DFT results

[HSE06-D3(BJ)//r2SCAN+rVV10] a-WO3 surface (4.1 OH nm⁻²) representing the native oxide of tungsten, reaction O-H* + MoO2(acac)2 → O-MoO(OH)(acac)2* (MoO2(acac)2 = bis(acetylacetonato)dioxomolybdenum), A = 1.46 nm² per cell (remark: not checked against measurements; one patch of a glass that a learned potential made): E(adsorbed products) − E(separated reactants) = -0.76 eV
[r2SCAN+rVV10] antipolar Pbca phase of Hf0.5Zr0.5O2 with Gd substituted on 6.25% of the cation sites and 1.56% of the O sites vacant for charge compensation, polar-phase (001) in-plane lattice, ε∥ = 0%, this phase in its lowest-energy epitaxial orientation, single quasirandom Hf15Zr15Gd2O63 supercell: volume per cation site = 33.87 Å^3, σin-plane, mean (+ tensile, − compressive) = 1.6 GPa
[ωB97X-D3(BJ)] gaseous Si(SH)3⁻, singlet, anion of: tris(sulfanyl)silicon: shortest center-to-ligand Si-S distance = 2.230 angstrom, longest centre–ligand distance r_max(Si–S) = 2.247 angstrom, smallest S–Si–S valence angle = 93 deg, widest angle at silicon between two Si–S bonds = 102 deg
[PBE0-D3(BJ)/SMD//B3LYP-D4] aqueous cleavage of the Si-C bond of Si(OH)3-CH2Cl (a cluster model of a low-k film, as made or after a plasma) by HF2⁻, associative pathway, 3 additional explicit waters, etchant concentration 1 mol/L (remark: this method missed its lab check): ΔGRC relative to isolated reactants (T = 25 °C) = 4.0 kJ mol⁻¹, Gibbs energy of activation for TS1 measured from the separated reactants (Si-F formation and H transfer, 25 °C) = 54.5 kJ mol⁻¹, ΔG of the adduct intermediate with respect to the separate reactants at 25 °C = 37.5 kJ mol⁻¹, second transition-state free energy at 25 °C for silicon–carbon bond cleavage with 3 hydrogen transfers, referenced to infinitely separated reactants = 129.2 kJ mol⁻¹, free energy of the product complex with respect to the isolated reactants at 25 °C = -89.7 kJ mol⁻¹
[optB88-vdW//rev-vdW-DF2] the reaction Hf(NH)I* → Hf(HI)N* on Hf/N-terminated HfN(100) (remark: the same calculation in rev-vdW-DF2 missed its lab check; the program warned about an electronic state): forward activation barrier from the adsorbed reactant = 3.38 eV
[PBE0-D3(BJ)] gas-phase reaction Ta(OEt)5 → Ta(OH)(OEt)4 + C2H4 (remark: not checked against measurements): enthalpy of activation at 298 K (one step) = 254.2 kJ mol⁻¹, entropy of activation at 298 K and 1 bar (one step) = 1 J/(mol K)
[r2SCAN+rVV10] one Nb atom on suspended single-layer 1H-MoS2 with two vertically aligned S vacancies, one per face, at the top of the penetration barrier: sheet distortion energy (E_dist) = 4.44 eV
[GGA-PBEsol] cobalt [No. 225], substitutional magnesium (Mg_Co) (remark: the same calculation in RPBE missed its lab check): relaxation volume = 4.7 Å^3, strain derivative of the formation energy under tensile biaxial strain in the (111) plane = -102 meV/%, ∂E_form/∂ε for [100] uniaxial loading with free lateral relaxation, tensile strain positive = -19 meV/%
[r2SCAN+rVV10] P21/c monoclinic phase of Hf0.5Zr0.5O2 with Ga dopants at 6.25% of cation sites and charge-neutralizing O vacancies at 1.56% of sites, polar-phase (001) in-plane lattice, ε∥ = -1%, this phase in its lowest-energy epitaxial orientation, single quasirandom Hf15Zr15Ga2O63 supercell: volume per cation site = 33.89 Å^3, σin-plane, mean (+ tensile, − compressive) = -4.2 GPa
[DD-RSH-CAM] ferroelectric orthorhombic hafnium oxide, cobalt in an interstitial position (Co_i) (remark: a lower state may be missing; less sure for a partly filled d or f shell; this method missed its lab check): (−1/0) level relative to the valence band maximum = 5.86 eV, (−1/0) level's depth below the conduction band minimum = 1.25 eV
[PBEsol (partly with r2SCAN force constants) + T-matrix and Boltzmann transport] alpha-Al2O3 [R-3c], interstitial As, charge +3, no free-carrier scattering, 1e20 defects/cm³ (remark: the same calculation in r2SCAN missed its lab check on dopants that give free carriers; the defect's scattering is probably a little low): mean phonon-defect scattering rate τ⁻¹ at a frequency of 2 THz = 2.3 ns⁻¹, mean phonon-defect scattering rate τ⁻¹ at a frequency of 3 THz = 15 ns⁻¹, mean phonon-defect scattering rate τ⁻¹ at a frequency of 4 THz = 96 ns⁻¹, mean phonon-defect scattering rate τ⁻¹ at a frequency of 6 THz = 370 ns⁻¹, mean phonon-defect scattering rate τ⁻¹ at a frequency of 8 THz = 310 ns⁻¹, mean phonon-defect scattering rate τ⁻¹ at a frequency of 12 THz = 280 ns⁻¹
[rev-vdW-DF2] Cu(acac) adsorbed on Al-terminated θ-CuAl2(001) precovered with 10.9 O per nm², 1.83 nm² cell, acac: acetylacetonate (remark: the surface itself rearranges; a bond is so stretched that an adsorbate may be little more than its pieces; the layer rearranges into a higher form than its reference, and a lower one may exist; an adsorbed state may be short-lived; the layer has a lower arrangement that the search missed): net Bader charge of the adsorbate = -3.37 e, work function change upon adsorption, ΔΦ = -0.19 eV, highest harmonic vibrational frequency of the adsorbate = 3040 cm⁻¹
[PBE0-D3(BJ)//ωB97X-D3(BJ)] dissociative ionization channel In(allyl)(g) + e⁻ → In(g) + allyl⁺(g) + 2 e⁻ (remark: not checked against measurements; a structure keeps a stray imaginary mode): thermochemical threshold at 0 K = 10.03 eV
[RPBE ΔSCF on r2SCAN+rVV10 geometries] gaseous tetraethoxohafnium (Hf(OEt)4), Hf atom (bonded to 4 O), isolated molecule (remark: its lab check passed, but lacked some of these elements; less sure for a transition metal in a compound): ΔBE(Hf 4f7/2) vs. gas-phase HfCl4 (reference Hf bonded to 4 Cl) = -2.85 eV
[transition-state theory on HSE06-D3(BJ)//r2SCAN+rVV10] biaxially strained (+3.0%) clean Si(001)-(2×1), reaction GeH4(g) → GeH3* + H* (dissociative adsorption) at the two atoms of one dimer (bare Si and bare Si), A = 2.51 nm² per surface cell (remark: r2SCAN+rVV10 missed its lab check on barriers): log10 of the number of barrier crossings per second per free site from the gas at 1 Torr, 400 °C = 4.2, log10 of the number of barrier crossings per second per free site from the gas at 1 Torr, 600 °C = 4.0, log10 of the number of barrier crossings per second per free site from the gas at 1 Torr, 800 °C = 3.8, log10 of the number of barrier crossings per second per free site from the gas at 1 Torr, 1000 °C = 3.8, log10 of the rate coefficient in s⁻¹ for crossing the barrier out of the adsorbed state at 400 °C = 9.9, log10 of the rate coefficient in s⁻¹ for crossing the barrier out of the adsorbed state at 600 °C = 10.5
[rev-vdW-DF2//r2SCAN+rVV10] Ni(100) + 1.0 S/nm² (adsorbed on the bare surface), reaction H2S(g) → S(surface) + H2(g), surface area of 0.96 nm² per cell (remark: r2SCAN+rVV10 missed its lab check): mean reaction energy between zero coverage and this coverage = -2.80 eV